Ga6CdGeAs8 [#111], (110) facet / DFT-r2SCAN / E_surf: 0.7 J m-2
YbSiBr6 [#2] / r2SCAN+rVV10 / E_f: -1.4 eV per atom
Ru4Co3Ta [#229], no spin / DFT-r2SCAN / E_f: 0.3 eV per atom
NdAlBi2 [P3] / r2SCAN+rVV10 / cell volume per atom: 30 Å^3/atom
AlGe2N3 [#156] / DFT-r2SCAN / theoretical bandgap: 0.9 eV
PtTi3P2 [#26] / r2SCAN+rVV10 / cell volume per atom: 15 Å^3/atom
MgSc3Si [#139] / DFT-r2SCAN (remark: the magnetic order is undecided) / net spin moment: 0.2 μB/atom
MoSc4N4 [#63] / DFT-r2SCAN / net spin moment: 0.0 μB/atom
Ga2PtPd3Sc2 [#26], (112) facet / DFT-r2SCAN / E_surf: 1.4 J m-2
CuRu2Mo [#225] / DFT-r2SCAN / E_f: 0.1 eV per atom
CsMgBe3F9 [P-6c2] / DFT-r2SCAN / net spin moment: 0.0 μB/atom
WIrSe5 [#2] / r2SCAN+rVV10 / crystal density: 8.50 g/cc / decomposition energy ΔEd (compound minus competing phases): 58 meV atom⁻¹ / cohesive energy per atom: 4.61 eV per atom / DOS at the Fermi level: 0.17 per eV per atom